1. clean Si(001)-2×1, band of the twist of BH2 bonded to C and Si (one mode per cell) at the reacting site after the step BH3(g) → BH2* + H* (at the two atoms of one dimer (bare Si and bare C)), 2.4 nm² cell: rev-vdW-DF2 (remark: not checked against measurements; the product may have lower forms) infrared intensity (per cell, field normal to the surface) 0.0 km/mol
2. (101) surface of α-cristobalite SiO2 with 4.9 Q³ silanols/nm², band of the antisymmetric N-C stretch of CH3 bonded to N (the higher in wavenumber of 2 such; 2 modes per cell) at the reacting site after the step O-H* + HfCp(NMe2)3 → O-Hf(NMe2)3* + CpH, cell area 1.6 nm²: GGA-PBEsol (remark: not checked against measurements; the product may have lower forms) infrared intensity (per cell, field normal to the surface) 19 km/mol
3. β-phase Si3N4 (0001) surface with areal densities of 6.0 NH2/nm² and 6.0 NH/nm², band of the skeletal bend at Mo bonded to four N (mixed with the skeletal bend at N bonded to two C and Mo; 2 modes per cell) at the reacting site after the step N-H* + Mo(NtBu)2(NMe2)2 → N-Mo(NtBu)2(NMe2)* + HNMe2, cell area 1.5 nm²: rev-vdW-DF2 (remark: not checked against measurements; the product may have lower forms; less sure, as it couples to atoms that were held) infrared intensity (per cell, field normal to the surface) 1.9 km/mol
4. a-InGaZnO4 terminated by OH at an areal density of 6.9 nm⁻², band of the skeletal bend at Al bonded to four O (the lower in wavenumber of 2 such; 4 modes per cell) at the reacting site after the step O-AlMe(OiPr)* + H2O → O-Al(OH)(OiPr)* + CH4 (earlier: AlMe2(OiPr) monomer binds at O-H and loses Me as CH4), cell area 1.2 nm²: GGA-PBEsol (remark: not checked against measurements; one small patch, and a learned potential made the glass; the product may have lower forms) infrared intensity (per cell, field normal to the surface) 24 km/mol